DFT results

Within r²SCAN, the (10-10) surface of CaPt3Al2 in P6/mmm is found to have an E_surf of 1.65 J m⁻².
Within r²SCAN, Sc₃GeS₂ in Immm, orthorhombic is found to have a formation enthalpy of -1.77 eV per atom.